DFT results

* ordered Mg1.5Zn3.5Ga (R-3m): DFT (r2SCAN) worst-axis ρ_0λ 13.8 ×10⁻¹⁶ Ω m²